Simulation summary

Compound & Case & Theory & Remark & Initial-state ΔE$_{B}$(O 1s), defective minus perfect crystal, for a single atom 1.4 Å from the defect centre (lower signed value of 2 site types there) [eV] & O 1s BE shift vs. defect-free bulk in the initial-state approximation (single atom 1.4 Å from the defect centre, higher-valued of 2 environments at this distance) [eV] & O 1s E$_{B}$(defective) − E$_{B}$(pristine) in the initial-state picture for an atom 2.3 Å from the defect centre [eV] & O 1s E$_{B}$(defective) − E$_{B}$(pristine) in the initial-state picture for an atom 2.6 Å from the defect centre [eV] & O 1s E$_{B}$(defective) − E$_{B}$(pristine) in the initial-state picture for an atom 2.8 Å from the defect centre [eV] & O 1s E$_{B}$(defective) − E$_{B}$(pristine) in the initial-state picture for an atom 3.0 Å from the defect centre [eV] \\
\hline
baddeleyite-type hafnium dioxide & complex formed by the Cu interstitial and an Y-on-Hf substitution, charge state +2 & r2SCAN & such values missed their lab check & 1.54 & 1.63 & 0.26 & 0.07 & 0.22 & 0.47 \\